Simulation summary

Within PBE0-D3(BJ)/SMD//B3LYP-D4, the NH3-assisted Si-O hydrolysis step in aqueous etching of SiO2 (modeled by the Si(OSiH3)(OH)F-OSiH3 cluster) (3 further explicit waters, etchant at 1 mol/L, associative path) (remark: this method missed its lab check) is found to have a Gibbs free energy of the reactant complex relative to the separated reactants at 25 °C of -3.4 kJ/mol, a ΔG at 25 °C from the separated reactants to the first transition state (Si–O bond formation with hydrogen transfer) of 46.3 kJ/mol, a ΔG(separated reactants → intermediate adduct) at 25 °C of 7.2 kJ/mol, a Gibbs free energy of TS2 (Si–O bond cleavage) relative to the separated reactants at 25 °C of 46.8 kJ/mol and a relative free energy of the product complex (PC) at 25 °C, with the sum of the isolated reactants set to zero of 4.5 kJ/mol.
oxidation by aqueous ClO⁻ of the Ge–Ge bond in germanium modeled as a GeH(GeH3)2–GeH3 cluster (3 further explicit waters, etchant at 1 mol/L, one-step oxidation) was studied in r2SCAN-D4/SMD//B3LYP-D4 (remark: this method missed its lab check), where its Gibbs free energy of the reactant complex relative to the separated reactants at 25 °C equals 25.7 kJ/mol, its Gibbs energy of the transition state relative to the separated reactants (2 Ge-O bonds form, Ge-Ge breaks and O-Cl breaks, 25 °C) equals 86.9 kJ/mol and its relative free energy of the product complex (PC) at 25 °C, with the sum of the isolated reactants set to zero equals -284.2 kJ/mol.
the aqueous cleavage of the Y-O bond of Y(OH)F(H2O)-OY(OH)2(H2O) (a cluster model of Y2O3) by H3PO4 (3 further explicit waters, etchant at 1 mol/L, a path on which the metal first binds the new group) was studied in ωB97M-V/SMD//B3LYP-D4 (remark: this method missed its lab check; includes the metal's uptake of water; the metal may hold too few waters; forms with a further bridge, which can be much lower, were left out), where its Gibbs free energy of the reactant complex relative to the separated reactants at 25 °C equals -142.2 kJ/mol, its G(TS1) − G(separated reactants) for Y–O formation at 25 °C equals -136.4 kJ/mol, its G_rel of the 1st intermediate (intact bond, new metal-bound group other than H2O, T = 25 °C, referenced to separated reactants) equals -179.3 kJ/mol and its Gibbs free energy change ΔG on going from the separated reactants to the second TS (Y–O bond formation) at 25 °C equals -170.7 kJ/mol.
Within PBE0-D3(BJ)/SMD//B3LYP-D4, Si–C bond cleavage in the low-k organosilicate cluster model Si(OSiH3)(OH)2–CH3 by OH⁻ with N(CH3)4⁺ in aqueous solution (3 further explicit waters, etchant at 1 mol/L, its parts already together, associative path) (remark: this method missed its lab check) is found to have a Gibbs free energy of the reactant complex relative to the separated reactants at 25 °C of -13.8 kJ/mol, a G(TS1) − G(separated reactants) for Si–O formation at 25 °C of 45.8 kJ/mol, a ΔG(separated reactants → intermediate adduct) at 25 °C of 29.4 kJ/mol, a ΔG‡(TS2) with respect to the separated reactants for Si–C scission with H transfer at 25 °C of 122.5 kJ/mol and a relative free energy of the product complex (PC) at 25 °C, with the sum of the isolated reactants set to zero of -104.6 kJ/mol.